r2SCAN with semicore states gives an O atom (bonded to 2 In, 1 Ga and 1 Zn at 1.99 to 2.30 Å) in low-density a-InGaZnO4 model with ρ = 4.75 g·cm⁻³ (quenched, defect-free, sample ID 1) (remark: such values missed their lab check; a learned potential made the glass) a quadrupole coupling C_Q of ¹⁷O of 2.73 MHz.